{"compound": "GaAs", "space_group": "F-43m, No. 216", "system": "ordered alloy with B on 1 of 8 Ga sites, charge-neutral Ga7BAs8 cell with F-43m symmetry, sheared on the (111) plane in the [11-2] direction, remaining stresses relaxed to zero", "method": "r2SCAN meta-GGA", "interatomic distance of the most elongated Ga-As neighbor pair at 0% applied shear strain [Å]": 2.483, "interatomic distance of the most elongated Ga-As neighbor pair at 1.4% applied shear strain [Å]": 2.486, "interatomic distance of the most elongated Ga-As neighbor pair at 3.5% applied shear strain [Å]": 2.492, "interatomic distance of the most elongated Ga-As neighbor pair at 7% applied shear strain [Å]": 2.504, "interatomic distance of the most elongated Ga-As neighbor pair at 10.5% applied shear strain [Å]": 2.518, "interatomic distance of the most elongated Ga-As neighbor pair at 14% applied shear strain [Å]": 2.535}